DFT results

A neutral carbon vacancy (V(C)) (site 4 of 4) in Hf₄Zr₃C₇ in No. 166 (42-atom cell, μi = μi(pure element)) was studied in MS-B86bl (remark: doubtful: it includes the strain energy of another functional's geometry), where its E_f equals 0.91 eV.

Within rVV10, neutral antisite indium on the sulfur sublattice (In(S)) in ordered In₀.₂₅Ga₀.₇₅Te₀.₇₅S₀.₂₅ in No. 156 (32-atom cell, μi = μi(pure element)) is found to have an E_f of 2.54 eV.

A neutral arsenic vacancy (V(As)) in Ca₂MgPAs in No. 36 (30-atom cell, μi = μi(pure element)) was studied in r2SCAN, where its E_f equals 4.43 eV.

A neutral hydrogen interstitial (Hᵢ) in Sr₂PdGa₃ in No. 187 (24-atom cell, μi = μi(pure element)) was studied in HSE06 (remark: doubtful: it includes the strain energy of another functional's geometry), where its E_f equals -0.29 eV.

A neutral zinc vacancy (V(Zn)) in Cu₂ZnSnO₄ in No. 12 (32-atom cell, μi = μi(pure element)) was studied in HSE06 (remark: doubtful: it includes the strain energy of another functional's geometry), where its E_f equals 4.59 eV.

Within r2SCAN, a neutral magnesium vacancy (V(Mg)) (site 3 of 3) in Mg₇Sb in No. 187 (Mg-rich environment, 48 atoms per supercell) (remark: doubtful) is found to have an E_f of 0.57 eV.

A neutral Zr-on-Ru antisite (site 1 of 3) in Zr4Ru5Ga in P4/mmm (40-atom cell, from the pure elements) was studied in r2SCAN, where its E_f equals 3.17 eV.

A neutral tin vacancy (V(Sn)) in ordered YCuGe₀.₅Sn₀.₅ in No. 156 (24-atom cell, μi = μi(pure element)) was studied in SevenNet-l3i5 (machine-learned potential), where its E_f equals 2.41 eV.

The neutral hydrogen self-interstitial (Hᵢ) in RbHS in No. 63 (24-atom cell, μi = μi(pure element)) was studied in HSE06 (remark: doubtful: it includes the strain energy of another functional's geometry), where its E_f equals 1.91 eV.

Within MACE-MPA-0 (machine-learned potential), a neutral Ti-on-Cu antisite in Ti4MnCu in P4/mmm (24-atom cell, from the pure elements) is found to have an E_f of 0.83 eV.

Neutral antisite bismuth on the indium sublattice (Bi(In)) (site 1 of 3) in In₄Bi₃ in No. 148 (In-rich environment, 28 atoms per supercell) was studied in PET-MAD-S 1.6 (machine-learned potential), where its E_f equals 0.20 eV.

A neutral Cu-on-Al antisite in Cu2GaAlTe4 in I-42m (32-atom cell, from the pure elements) was studied in r²SCAN+D4 (remark: doubtful), where its E_f equals 1.13 eV.

Within HSE06, neutral antisite cobalt on the niobium sublattice (Co(Nb)) (next to 5 Al, 7 Co and 4 Nb) in NbCoAl in No. 38 (36-atom cell, μi = μi(pure element)) (remark: doubtful: it includes the strain energy of another functional's geometry) is found to have an E_f of -5.57 eV.

Neutral antisite zirconium on the indium sublattice (Zr(In)) in Zr₂PdCu₃In₂ in No. 115 (32-atom cell, μi = μi(pure element)) was studied in HSE06 (remark: doubtful: it includes the strain energy of another functional's geometry), where its E_f equals 1.55 eV.

A neutral oxygen vacancy (V(O)) (site 1 of 6) in ordered HfSn₀.₅Ge₀.₅O₄ in No. 47 (24-atom cell, μi = μi(pure element)) was studied in LDA (remark: doubtful: it includes the strain energy of another functional's geometry), where its E_f equals 4.65 eV.

A neutral platinum vacancy (V(Pt)) (site 2 of 4) in Zr₂Pt₉Sn in No. 123 (24-atom cell, μi = μi(pure element)) was studied in MACE-MPA-0 (machine-learned potential), where its E_f equals 2.01 eV.

A neutral Zr vacancy in Hf3Zr3TaN8 in R-3m (30-atom cell, from the pure elements) was studied in HSE06 (remark: doubtful: it includes the strain energy of another functional's geometry), where its E_f equals 3.07 eV.

A neutral O interstitial in Ca6Al2O in C2/m (36-atom cell, from the pure elements) was studied in r2SCAN, where its E_f equals -6.73 eV.

Neutral antisite selenium on the lead sublattice (Se(Pb)) (next to 4 Se and 1 Te) in ordered PbCd₃Se₂.₅Te₁.₅ in No. 1 (32-atom cell, μi = μi(pure element)) was studied in PET-OMat-S (machine-learned potential), where its E_f equals 1.43 eV.

Within HSE06, a neutral palladium vacancy (V(Pd)) (site 1 of 3) in Pd₅Au₂Cu in No. 55 (32-atom cell, μi = μi(pure element)) (remark: doubtful: it includes the strain energy of another functional's geometry) is found to have an E_f of 1.34 eV.

Within SevenNet-0 (machine-learned potential), neutral antisite phosphorus on the sulfur sublattice (P(S)) in Cs₂Al₂P₂S in No. 12 (35-atom cell, μi = μi(pure element)) is found to have an E_f of 2.20 eV.

Within r2SCAN, a neutral tellurium vacancy (V(Te)) (site 2 of 2) in a sheet of Pt₃Se₄Te₂ (27-atom cell, μi = μi(pure element)) is found to have an E_f of 2.03 eV.

Neutral antisite sulfur on the selenium sublattice (S(Se)) (next to 4 Zn) in HgZn₅S₄Se₂ in No. 1 (24-atom cell, μi = μi(pure element)) was studied in LAK (remark: doubtful: it includes the strain energy of another functional's geometry), where its E_f equals -0.46 eV.

Neutral antisite rhodium on the titanium sublattice (Rh(Ti)) (next to 4 Pd, 1 Rh and 9 Ti) in Ti₄RhPd in No. 123 (54-atom cell, μi = μi(pure element)) was studied in HSE06 (remark: doubtful: it includes the strain energy of another functional's geometry), where its E_f equals -0.40 eV.

Within r2SCAN, a neutral sulfur vacancy (V(S)) (next to 2 Co) in CsYbCoS₃ in No. 63 (36-atom cell, μi = μi(pure element)) (remark: doubtful: it includes the strain energy of another functional's geometry) is found to have an E_f of 1.44 eV.

Within HSE06, a neutral oxygen interstitial (Oᵢ) in ordered SnS₀.₂Te₀.₈ in No. 12 (30-atom cell, μi = μi(pure element)) (remark: doubtful: it includes the strain energy of another functional's geometry) is found to have an E_f of -0.61 eV.

A neutral yttrium vacancy (V(Y)) in LaYAgZn in No. 99 (32-atom cell, μi = μi(pure element)) was studied in r²SCAN+SOC (remark: doubtful: it includes the strain energy of another functional's geometry), where its E_f equals 2.16 eV.

Within r2SCAN, a neutral germanium vacancy (V(Ge)) in Mn₆Ge₂P in No. 189 (27-atom cell, μi = μi(pure element)) is found to have an E_f of 2.25 eV.

Neutral antisite magnesium on the strontium sublattice (Mg(Sr)) (next to 7 Zn) in ordered SrMg₀.₂₅Zn₀.₇₅ in No. 25 (32-atom cell, μi = μi(pure element)) was studied in vdW-DF2 (remark: doubtful: it includes the strain energy of another functional's geometry), where its E_f equals 0.68 eV.

A neutral silicon vacancy (V(Si)) in Pd₅Si in No. 63 (Si-rich environment, 36 atoms per supercell) was studied in PBEsol, where its E_f equals 2.79 eV.

Within TM, a neutral sulfur vacancy (V(S)) in TlYbS₂ in No. 166 (28-atom cell, μi = μi(pure element)) (remark: doubtful: it includes the strain energy of another functional's geometry) is found to have an E_f of 0.98 eV.

Within r2SCAN, neutral antisite vanadium on the titanium sublattice (site 2 of 4) in ZrTi₄VN₆ in No. 1 (36-atom cell, μi = μi(pure element)) is found to have an E_f of 1.54 eV.